DFT results

HSE06 hybrid DFT predicts that a-Se-As-Sb (31 at.% As and 15 at.% Sb, balance Se) (remark: a learned potential made the glass) has a calculated bandgap without tail states of 2.013 eV.
r²SCAN+rVV10 gives a-In-Si-W-O (cation ratio In:Si:W = 73:14:13) (remark: a learned potential made the glass; this method failed its lab check; its conductivities tend to be low) a thermal conductivity at 600 K from Allen-Feldman theory of 0.749 W m-1 K-1.